First-principles data

clean (110)-oriented InAs surface, neutral Si atom on As's site, slab model with a 1.57 nm² lateral cell / r2SCAN+rVV10 / q_Bader(Si), first atomic layer: -0.36 e / Bader atomic charge of Si in layer 2: -0.41 e / q(Si) from Bader partitioning, layer 3: -0.43 e / Bader charge of the Si atom in the fourth atomic layer: -0.41 e / sixth-layer Si Bader charge: -0.41 e
ordered In0.5Al0.5P (space group P-4m2, no. 115), Si interstitial defect (Si_i) / r2SCAN meta-GGA (remark: the guest may have taken a host atom's site) / Bader charge of the Si atom in charge state +4: 2.02 e